Within r²SCAN+rVV10, the 121Sb Mössbauer spectrum of CsPuAu2Sb2 (P-3m1) is found to have an antimony isomer shift referenced to InSb of 0.96 mm/s, a quadrupolar coupling constant at the Sb nucleus of 10.94 mm/s, an antimony electric field gradient (Vzz) of -25.0 ×10²¹ V/m² and an asymmetry parameter of the electric field gradient at Sb of 0.05.

Within r2SCAN meta-GGA, the 121Sb Mössbauer parameters of monoclinic La4CoSb (P21/m) is found to have an antimony isomer shift referenced to InSb of 1.18 mm/s, a quadrupolar coupling constant at the Sb nucleus of 2.77 mm/s, an antimony electric field gradient (Vzz) of -6.32 ×10²¹ V/m² and an asymmetry parameter of the electric field gradient at Sb of 0.03.